Relaxed structures from a DFT study of an adlayer of NO on Si/Ti-terminated Ti5Si3(0001)

They can include metastable forms and reference structures, such as a clean host or a free molecule. Learned potentials proposed many of the starting structures, and made any amorphous part.

A slab (N13O13Si36Ti54, net moment 1 μB), relaxed in rev-vdW-DF2 with the first 48 atoms held:
116
Lattice="12.894 0 0 -6.447 11.1665 0 0 0 22.5" pbc="T T F"
Si 6.447 0.807 6
Si 2.525 1.458 6
Si 10.369 1.458 6
Ti 0 1.858 6
Ti 4.838 2.793 6
Ti 8.056 2.793 6
Si 0 4.529 6
Si 3.922 5.18 6
Si 8.972 5.18 6
Ti 6.447 5.58 6
Ti -1.609 6.515 6
Ti 1.609 6.515 6
Si 6.447 8.251 6
Si -2.525 8.902 6
Si 2.525 8.902 6
Ti 0 9.303 6
Ti -4.838 10.237 6
Ti 4.838 10.237 6
Ti 4.298 0 7.276
Ti 8.596 0 7.276
Ti -2.149 3.722 7.276
Ti 2.149 3.722 7.276
Ti -4.298 7.444 7.276
Ti 4.298 7.444 7.276
Ti 1.609 0.929 8.552
Ti 11.285 0.929 8.552
Ti 6.447 1.864 8.552
Si 3.922 2.264 8.552
Si 8.972 2.264 8.552
Si 0 2.915 8.552
Ti 4.838 4.651 8.552
Ti 8.056 4.651 8.552
Ti 0 5.586 8.552
Si -2.525 5.987 8.552
Si 2.525 5.987 8.552
Si 6.447 6.637 8.552
Ti -1.609 8.373 8.552
Ti 1.609 8.373 8.552
Ti 6.447 9.308 8.552
Si -3.922 9.709 8.552
Si 3.922 9.709 8.552
Si 0 10.36 8.552
Ti 4.298 0 9.829
Ti 8.596 0 9.829
Ti -2.149 3.722 9.829
Ti 2.149 3.722 9.829
Ti -4.298 7.444 9.829
Ti 4.298 7.444 9.829
Ti 1.591 6.557 10.76
Ti -0.007 1.81 10.927
Si 0.026 4.526 10.866
Ti 8.048 2.795 11.013
Si 3.874 5.195 11.043
Ti 6.428 5.509 10.96
Ti -0.056 9.292 10.983
Si 2.523 1.415 11.061
Ti 4.804 2.791 11.081
Si 8.991 5.156 11.06
Si -2.574 8.894 11.097
Si 2.547 8.943 11.111
Ti 4.797 10.239 11.11
Si 6.403 0.815 11.173
Si 10.377 1.494 11.18
Ti -1.582 6.504 11.152
Ti -4.883 10.198 11.205
Si 6.415 8.168 11.257
Ti 8.603 7.192 12.544
Ti 8.6 0.197 12.563
Ti 4.209 0.062 12.685
Ti 1.868 4.465 12.678
Ti -1.183 3.62 12.849
Ti 3.654 7.149 12.771
Si 0.815 7.606 12.811
Si 3.368 2.491 13.187
Si 0.907 2.126 13.341
Si 6.129 6.683 13.277
Si 0.145 10.228 13.308
Si 9.006 2.612 13.388
Si -3.651 9.339 13.526
Si 3.76 9.616 13.478
Si -2.128 5.84 13.619
Ti 11.619 0.77 13.84
Ti 4.632 4.572 13.818
Ti 7.631 4.708 13.807
Ti 6.251 1.893 13.951
N 2.866 5.747 14.021
N 0.409 3.897 14.052
N 9.096 6.11 14.122
N 8.241 1.198 14.21
N 10.631 2.71 14.162
Ti -1.273 8.313 14.279
N 3.401 1.207 14.391
Ti 6.266 9.057 14.38
O 4.739 0.681 14.522
N 6.337 3.798 14.733
Ti 1.804 0.056 15.029
Ti 0.8 5.901 15.019
N -1.181 6.432 15.017
N -4.641 9.248 15.047
N -0.118 9.668 15.029
O 10.882 1.835 15.203
O 3.539 5.213 15.164
O 8.512 5.525 15.24
Ti 1.828 8.779 15.151
N 6.288 11.046 15.153
O 7.455 1.334 15.322
O 5.275 3.182 15.264
O 0.605 4.059 15.446
N 5.911 7.521 15.438
O -1.754 7.43 15.849
O 5.769 10.049 15.949
O 0.739 9.979 16.059
N 1.647 7.04 16.15
O -4.188 9.873 16.227
O 5.723 6.783 16.33
O 2.658 7.795 16.55

A slab (N13O13Si36Ti54, net moment 1.1 μB), relaxed in rev-vdW-DF2 with the first 48 atoms held:
116
Lattice="12.894 0 0 -6.447 11.1665 0 0 0 22.5" pbc="T T F"
Si 6.447 0.807 6
Si 2.525 1.458 6
Si 10.369 1.458 6
Ti 0 1.858 6
Ti 4.838 2.793 6
Ti 8.056 2.793 6
Si 0 4.529 6
Si 3.922 5.18 6
Si 8.972 5.18 6
Ti 6.447 5.58 6
Ti -1.609 6.515 6
Ti 1.609 6.515 6
Si 6.447 8.251 6
Si -2.525 8.902 6
Si 2.525 8.902 6
Ti 0 9.303 6
Ti -4.838 10.237 6
Ti 4.838 10.237 6
Ti 4.298 0 7.276
Ti 8.596 0 7.276
Ti -2.149 3.722 7.276
Ti 2.149 3.722 7.276
Ti -4.298 7.444 7.276
Ti 4.298 7.444 7.276
Ti 1.609 0.929 8.552
Ti 11.285 0.929 8.552
Ti 6.447 1.864 8.552
Si 3.922 2.264 8.552
Si 8.972 2.264 8.552
Si 0 2.915 8.552
Ti 4.838 4.651 8.552
Ti 8.056 4.651 8.552
Ti 0 5.586 8.552
Si -2.525 5.987 8.552
Si 2.525 5.987 8.552
Si 6.447 6.637 8.552
Ti -1.609 8.373 8.552
Ti 1.609 8.373 8.552
Ti 6.447 9.308 8.552
Si -3.922 9.709 8.552
Si 3.922 9.709 8.552
Si 0 10.36 8.552
Ti 4.298 0 9.829
Ti 8.596 0 9.829
Ti -2.149 3.722 9.829
Ti 2.149 3.722 9.829
Ti -4.298 7.444 9.829
Ti 4.298 7.444 9.829
Ti -4.938 10.249 10.925
Si 6.451 0.884 10.952
Ti -0.025 1.829 11.027
Ti 8.085 2.862 11.025
Ti 1.61 6.532 11.017
Ti -1.571 6.579 11.007
Ti 4.855 10.229 11.037
Si 2.544 1.428 11.113
Ti 4.766 2.81 11.127
Ti 6.454 5.529 11.061
Ti -0.022 9.299 11.142
Si 10.305 1.439 11.168
Si -0.006 4.502 11.203
Si 3.882 5.22 11.166
Si 9.021 5.232 11.208
Si 6.426 8.19 11.226
Si -2.582 8.943 11.156
Si 2.524 8.93 11.151
Ti 2.209 3.646 12.445
Ti -1.84 11.14 12.372
Ti 1.824 11.134 12.389
Ti 10.727 3.608 12.517
Ti 4.209 7.536 12.769
Ti -4.346 7.596 12.844
Si -4.071 10.403 13.191
Si -2.487 5.882 13.255
Si 3.995 2.134 13.428
Si 8.864 2.119 13.35
Si 0.064 3.102 13.402
Si 2.272 5.919 13.39
Si 6.359 6.639 13.448
Si 3.824 10.186 13.356
Ti 6.459 2.081 13.559
Ti 6.42 9.658 13.599
Ti 4.855 4.53 13.805
Ti 7.933 4.611 13.784
Ti -0.106 5.767 13.765
Ti -1.702 8.489 13.836
Ti 1.53 8.379 13.884
N 3.111 0.63 14.033
Ti 11.497 1.116 14.022
Si 0.053 10.539 13.976
N 3.768 6.186 14.235
N -3.661 9.044 14.245
N 10.206 2.828 14.289
N 9.091 6.299 14.299
N 3.673 8.715 14.288
N 3.041 3.347 14.355
N 0.319 0.233 14.641
O 7.912 8.575 14.576
N 6.421 3.747 14.723
N 0.06 7.594 14.717
Ti 1.685 1.744 14.955
O -1.079 7.074 15.2
N -1.17 9.826 15.221
N -0.165 4.596 15.252
O 8.575 5.534 15.326
O 2.746 8.552 15.312
O 5.753 10.673 15.274
O 10.669 2.112 15.399
O 6.393 2.515 15.389
O 4.252 5.596 15.364
O 3.13 0.616 15.462
O 2.397 3.344 15.615
N 6.107 6.691 15.919
O -0.297 4.122 16.322
O -1.381 10.211 16.346
O 5.799 7.662 16.428

A slab (N13O13Si36Ti54, net moment 1 μB), relaxed in rev-vdW-DF2 with the first 48 atoms held:
116
Lattice="12.894 0 0 -6.447 11.1665 0 0 0 22.5" pbc="T T F"
Si 6.447 0.807 6
Si 2.525 1.458 6
Si 10.369 1.458 6
Ti 0 1.858 6
Ti 4.838 2.793 6
Ti 8.056 2.793 6
Si 0 4.529 6
Si 3.922 5.18 6
Si 8.972 5.18 6
Ti 6.447 5.58 6
Ti -1.609 6.515 6
Ti 1.609 6.515 6
Si 6.447 8.251 6
Si -2.525 8.902 6
Si 2.525 8.902 6
Ti 0 9.303 6
Ti -4.838 10.237 6
Ti 4.838 10.237 6
Ti 4.298 0 7.276
Ti 8.596 0 7.276
Ti -2.149 3.722 7.276
Ti 2.149 3.722 7.276
Ti -4.298 7.444 7.276
Ti 4.298 7.444 7.276
Ti 1.609 0.929 8.552
Ti 11.285 0.929 8.552
Ti 6.447 1.864 8.552
Si 3.922 2.264 8.552
Si 8.972 2.264 8.552
Si 0 2.915 8.552
Ti 4.838 4.651 8.552
Ti 8.056 4.651 8.552
Ti 0 5.586 8.552
Si -2.525 5.987 8.552
Si 2.525 5.987 8.552
Si 6.447 6.637 8.552
Ti -1.609 8.373 8.552
Ti 1.609 8.373 8.552
Ti 6.447 9.308 8.552
Si -3.922 9.709 8.552
Si 3.922 9.709 8.552
Si 0 10.36 8.552
Ti 4.298 0 9.829
Ti 8.596 0 9.829
Ti -2.149 3.722 9.829
Ti 2.149 3.722 9.829
Ti -4.298 7.444 9.829
Ti 4.298 7.444 9.829
Ti -0.045 1.79 10.799
Si 0.017 4.5 10.92
Ti 8.015 2.809 10.985
Ti 6.431 5.512 10.98
Ti 1.575 6.534 10.979
Ti -0.019 9.321 11.012
Si 6.423 0.797 11.107
Si 2.534 1.443 11.121
Ti 4.854 2.783 11.052
Si 3.861 5.162 11.143
Si 8.973 5.184 11.059
Ti -1.611 6.492 11.054
Si -2.534 8.88 11.131
Si 2.518 8.928 11.091
Ti 4.816 10.217 11.102
Si 10.363 1.492 11.158
Ti -4.804 10.143 11.16
Si 6.427 8.155 11.296
Ti 8.595 0.124 12.442
Ti 1.716 3.64 12.544
Ti 4.101 7.354 12.615
Ti -4.162 7.253 12.655
Ti -2.029 11.101 12.663
Si 0.754 0.732 12.871
Ti -1.123 3.43 12.898
Si 9.124 2.441 13.232
Si 3.687 2.46 13.275
Si 6.365 6.681 13.342
Si 2.042 5.982 13.433
Si 0.376 9.808 13.446
Si -1.97 5.713 13.523
Si -3.771 9.574 13.617
Si 3.645 9.582 13.556
Ti 7.766 4.608 13.704
Ti 11.139 0.741 13.83
Ti 4.779 4.671 13.847
Ti 6.388 1.881 13.871
N 7.512 0.156 14.083
N 0.441 3.392 14.059
N 9.261 5.986 14.08
Ti 6.47 9.141 14.164
N 3.64 1.066 14.344
N 10.607 2.7 14.273
Ti -1.469 8.097 14.345
N 3.636 6.471 14.383
O 4.931 0.489 14.526
N 6.446 3.735 14.675
N 0.41 8.668 14.778
N 4.896 10.316 14.839
N -4.877 10.324 14.915
N -1.113 6.189 15.053
O 7.371 0.919 15.21
Ti 1.821 1.102 15.169
O 5.39 3.148 15.242
O 8.749 5.271 15.151
O 10.718 1.807 15.338
Ti 0.541 5.051 15.288
O 4.212 5.584 15.344
N 7.101 7.729 15.257
O 0.795 2.896 15.385
Ti 2.096 7.626 15.397
O 5.344 9.485 15.777
O -1.697 7.17 15.905
O 1.048 9.087 15.977
O 7.356 7.126 16.231
O -4.45 10.713 16.199
N 1.461 5.999 16.516
O 2.349 6.763 17.101

A slab (N13O13Si36Ti54, net moment 1 μB), relaxed in rev-vdW-DF2 with the first 48 atoms held:
116
Lattice="12.894 0 0 -6.447 11.1665 0 0 0 22.5" pbc="T T F"
Si 6.447 0.807 6
Si 2.525 1.458 6
Si 10.369 1.458 6
Ti 0 1.858 6
Ti 4.838 2.793 6
Ti 8.056 2.793 6
Si 0 4.529 6
Si 3.922 5.18 6
Si 8.972 5.18 6
Ti 6.447 5.58 6
Ti -1.609 6.515 6
Ti 1.609 6.515 6
Si 6.447 8.251 6
Si -2.525 8.902 6
Si 2.525 8.902 6
Ti 0 9.303 6
Ti -4.838 10.237 6
Ti 4.838 10.237 6
Ti 4.298 0 7.276
Ti 8.596 0 7.276
Ti -2.149 3.722 7.276
Ti 2.149 3.722 7.276
Ti -4.298 7.444 7.276
Ti 4.298 7.444 7.276
Ti 1.609 0.929 8.552
Ti 11.285 0.929 8.552
Ti 6.447 1.864 8.552
Si 3.922 2.264 8.552
Si 8.972 2.264 8.552
Si 0 2.915 8.552
Ti 4.838 4.651 8.552
Ti 8.056 4.651 8.552
Ti 0 5.586 8.552
Si -2.525 5.987 8.552
Si 2.525 5.987 8.552
Si 6.447 6.637 8.552
Ti -1.609 8.373 8.552
Ti 1.609 8.373 8.552
Ti 6.447 9.308 8.552
Si -3.922 9.709 8.552
Si 3.922 9.709 8.552
Si 0 10.36 8.552
Ti 4.298 0 9.829
Ti 8.596 0 9.829
Ti -2.149 3.722 9.829
Ti 2.149 3.722 9.829
Ti -4.298 7.444 9.829
Ti 4.298 7.444 9.829
Ti 1.656 6.52 10.819
Si 6.429 0.848 10.896
Ti 4.923 2.859 10.935
Si 9.025 5.169 10.935
Ti -0.008 1.751 10.992
Ti 7.99 2.85 11.029
Ti -1.572 6.584 10.995
Ti -4.838 10.247 11.044
Ti 4.798 10.29 11.044
Si 0.017 4.504 11.13
Ti 6.47 5.612 11.126
Si 6.392 8.268 11.094
Si -2.579 8.924 11.145
Si 2.552 8.958 11.1
Si 2.602 1.448 11.217
Si 10.294 1.519 11.158
Si 3.896 5.215 11.162
Ti -0.026 9.333 11.176
Ti 8.325 0.091 12.428
Ti 8.641 7.051 12.539
Ti 4.047 7.363 12.632
Ti -1.909 11.132 12.562
Si 0.33 7.095 12.798
Ti -2.142 4.254 12.916
Si 0.544 2.926 13.111
Si 3.982 2.397 13.215
N -0.047 10.405 13.228
Si 8.699 2.317 13.436
Ti 2.012 5.151 13.375
Si -4.025 9.284 13.402
Si 3.641 9.746 13.369
Si 1.238 9.118 13.539
Si 6.324 6.895 13.577
Si -2.067 7.151 13.56
Ti 6.306 9.554 13.571
Ti 11.354 0.976 13.702
N 2.293 2.963 13.822
Ti 1.881 0.63 13.908
N -3.231 5.697 13.941
N -0.226 4.268 14.014
N 7.579 8.128 14.018
N 10.3 2.745 14.14
N 3.291 6.412 14.234
Ti 6.315 1.656 14.315
Ti 7.725 4.609 14.27
N -2.926 10.396 14.271
N 0.137 0.192 14.561
O 6.23 5.772 14.815
O 2.608 3.949 14.87
Ti 4.694 4.494 14.88
N -1.307 7.754 15.044
O 5.547 10.65 15.103
O 10.821 1.985 15.188
O 9.117 5.352 15.242
Ti -0.806 9.927 15.197
O 2.934 0.004 15.344
N 6.452 3.353 15.263
Ti -0.141 6.023 15.256
N 1.159 9.004 15.332
O -0.561 4.204 15.41
O 3.785 6.216 15.617
O 6.057 0.462 15.689
O 2.361 9.376 16.006
Ti 2.372 7.487 16.051
O -1.81 8.594 16.062
O 5.5 3.675 16.281
N 0.873 6.355 16.699
O 1.775 6.674 17.634
